Simulation summary

r2SCAN+rVV10 predicts that Cr1 Hf2 N6 Ti1 Zr2 (C2, #5) (remark: not the ground state; doubtful: it includes the strain energy of another functional's geometry) has an alloy formation enthalpy from the Imm2 parent compounds HfZrTiN₃ and HfZrCrN₃ of 15.82 meV/atom.